First-principles data

HSEsol gives LiSbSe2 (Cmme) (remark: doubtful: it includes the strain energy of another functional's geometry) a relative energy vs. I41/amd ordering of 29.18 meV/atom.